formula, symmetry, method, result, expt.
tetragonal I6 K1 Pd1 Rb1, "I4̄, no. 82", HSEsol, ΔEf -0.84 eV per atom, -
ReC, Pmma, DFT (PBE), total magnetic moment per atom 0.00 μB per atom, -
Ti2BrCl3, Ima2, r2SCAN+U+rVV10, average volume per atom 24.2 Å3/atom, -
monoclinic Bi2 Ir1, "P2₁/c, no. 14", r2SCAN meta-GGA, K0 102 GPa, -
monoclinic Ge2 O7 Pd1 Sr2, "C2/c, no. 15", "the learned potential PET-MAD, at its own relaxed structure and not DFT's", MLIP-relaxed volume 14.39 Å3/atom; MLFF-predicted E_form after MLFF relaxation -2.164 eV per atom; energy relative to competing phases from a machine-learning potential at its own optimized geometries 42 meV atom⁻¹, -
orthorhombic F4 Ni1 Zn1, "Cmmm, no. 65", r2SCAN+U, ρ_calc 4.88 g/cm3; formation energy with respect to competing phases 2 meV atom⁻¹, -
tetragonal Ca2 Mg1 O6 W1, "I4/m, no. 87", r2SCAN meta-GGA, ΔEf -2.98 eV per atom, -
orthorhombic F7 Mn1 U1, "Imma, no. 74", r2SCAN+U, total magnetic moment per atom 0.67 μB per atom, -
trigonal F1 Ni1 O1 Tl7, "P3̄m1, no. 164", r2SCAN meta-GGA, total magnetic moment per atom 0.20 μB per atom, -
SrLaNiRuO4, I-4m2, r2SCAN+U, ΔEf -2.18 eV per atom, -
tetragonal As1 Fe1 O4, "I4̄, no. 82", r2SCAN+U, ρ_calc 3.03 g/cm3, "As1 Fe1 O4 (monoclinic, P21/c): density 4.32 g/cm³ (single crystal, specific gravity)"
orthorhombic Br1 N3 O1 Zr3, "Cmcm, no. 63", r2SCAN+rVV10, total magnetic moment per atom 0.00 μB per atom, -